DFT results

With DFT (LDA), we obtain for a (11-20)-oriented surface of AlNbN2 (No. 166) (7.2 Å thick layer) a nearest-neighbor distance averaged over all atoms of 2.000 Å, a slab thickness between the outermost nuclei of 5.718 Å and a shortest nearest-neighbor distance of 1.932 Å. Calculations on a (11-20)-oriented surface of MgCd2S2Se (No. 156) (6.3 Å thick layer) with DFT-PBE yield a nearest-neighbor distance averaged over all atoms of 2.483 Å, a slab thickness between the outermost nuclei of 4.530 Å and a shortest nearest-neighbor distance of 2.385 Å. With DFT-PBEsol, we obtain for a (10-10)-oriented surface of Ti2Ga (No. 194) (7.8 Å thick layer) a nearest-neighbor distance averaged over all atoms of 2.577 Å, a slab thickness between the outermost nuclei of 6.472 Å and a shortest nearest-neighbor distance of 2.553 Å. With DFT-PBEsol, we obtain for a (001)-oriented surface of keatite (silicon(IV) oxide) (9.1 Å thick layer) a nearest-neighbor distance averaged over all atoms of 1.599 Å, a slab thickness between the outermost nuclei of 9.297 Å and a shortest nearest-neighbor distance of 1.513 Å. Calculations on a (11-20)-oriented surface of ordered Zr0.5Ti0.5N (No. 187) (9.1 Å thick layer) with DFT-PBEsol yield a nearest-neighbor distance averaged over all atoms of 2.080 Å, a slab thickness between the outermost nuclei of 7.724 Å and a shortest nearest-neighbor distance of 1.963 Å. Calculations on the (11-20) surface of RhF3 (R-3c) (4.9 Å film) with DFT-PBEsol yield a nearest-neighbor distance averaged over all atoms of 1.919 Å, a slab thickness between the outermost nuclei of 4.508 Å and a shortest nearest-neighbor distance of 1.867 Å. Calculations on a (001)-oriented surface of rock-salt zirconium(III) nitride (11.4 Å thick layer) with DFT-r2SCAN yield a nearest-neighbor distance averaged over all atoms of 2.254 Å, a slab thickness between the outermost nuclei of 9.319 Å and a shortest nearest-neighbor distance of 2.192 Å. With DFT-PBE, we obtain for a (100)-oriented surface of BaSrHfZrO6 (No. 82) (5.9 Å thick layer) a nearest-neighbor distance averaged over all atoms of 2.112 Å, a slab thickness between the outermost nuclei of 4.806 Å and a shortest nearest-neighbor distance of 1.927 Å. Calculations on a (001)-oriented surface of rutile hafnium(IV) oxide (No. 136) (8.1 Å thick layer) with DFT-PBE yield a nearest-neighbor distance averaged over all atoms of 2.003 Å, a slab thickness between the outermost nuclei of 6.400 Å and a shortest nearest-neighbor distance of 1.948 Å. Calculations on the (100) surface of Pt2GeSi (Pmn21) (7.3 Å film) with DFT-PBEsol yield a nearest-neighbor distance averaged over all atoms of 2.401 Å, a slab thickness between the outermost nuclei of 5.806 Å and a shortest nearest-neighbor distance of 2.339 Å. With DFT-PBE, we obtain for a (100) film of TiSi (about 10 Å thick, with C for the outermost Si) a nearest-neighbor distance averaged over all atoms of 2.222 Å, a z_max − z_min of the atomic positions of 8.026 Å and a minimum distance d_min from a substitution site to any atom in the rest of the slab of 1.965 Å. Calculations on a (11-20)-oriented surface of Al4P2AsSb (No. 160) (4.0 Å thick layer) with DFT-PBEsol yield a nearest-neighbor distance averaged over all atoms of 2.356 Å, a slab thickness between the outermost nuclei of 3.067 Å and a shortest nearest-neighbor distance of 2.296 Å. With DFT-PBEsol, we obtain for a (010)-oriented surface of Hf2Ti2NbN5 (No. 44) (6.6 Å thick layer) a nearest-neighbor distance averaged over all atoms of 2.110 Å, a slab thickness between the outermost nuclei of 4.585 Å and a shortest nearest-neighbor distance of 2.008 Å. With DFT-PBE, we obtain for a (110)-oriented surface of LiNiAl2 (No. 225) (4.2 Å thick layer) a nearest-neighbor distance averaged over all atoms of 2.524 Å, a slab thickness between the outermost nuclei of 3.670 Å and a shortest nearest-neighbor distance of 2.433 Å. Calculations on a (001)-oriented surface of bismuth orthophosphate (No. 63) (7.2 Å thick layer) with DFT-r2SCAN yield a nearest-neighbor distance averaged over all atoms of 1.664 Å, a slab thickness between the outermost nuclei of 5.843 Å and a shortest nearest-neighbor distance of 1.526 Å. With DFT-PBEsol, we obtain for a (110) slab of mercury(II) selenide (thickness ≈ 9 Å, S substituted for the outermost Se) a nearest-neighbor distance averaged over all atoms of 2.525 Å, a z_max − z_min of the atomic positions of 6.579 Å and a minimum distance d_min from a substitution site to any atom in the rest of the slab of 2.491 Å.